crystal	symmetry	case	functional	result
Ca$_{5}$Al$_{5}$Sb	P-6m2	-	r²SCAN	formation energy -0.50 eV/atom
SrV4O9	P4/n	temperature: 300, mass of: Sr, mass: 300.0	Boltzmann equation in the hybrid HSE06, with Sr's mass set to 300	mean width of the phonons, as a share of their frequency, at 300 K by the Boltzmann equation in HSE06, with one element's mass changed 1.45 %; share of the lattice thermal conductivity that is tunnelling between modes at 300 K by the Boltzmann equation in HSE06, with one element's mass changed 8.88 %; share of the heat-carrying phonons' scattering that is by four-phonon collisions at 300 K by the Boltzmann equation in HSE06, with one element's mass changed 8.2 %; free path beyond which half of the heat is carried at 300 K by the Boltzmann equation in HSE06, with one element's mass changed 36.7 nm
HfSnSi$_{4}$O$_{12}$	C2/c	-	HSE06	theoretical least direct gap 5.44 eV
Sr$_{2}$AgCoN$_{2}$	Pmmm	-	r²SCAN	formation energy -0.47 eV/atom